First-principles data

Formula, System, Functional, Shortest bond length Si-O [Å], Longest bond length Si-O [Å]
α-cristobalite SiO₂(101) slab with single (Q3) silanols at a coverage of 4.9 nm⁻², surface Si atom (bonded to 4 O; 1.8 Å below the surface's top heavy atom; one of 4 alike), r²SCAN+rVV10, 1.61, 1.63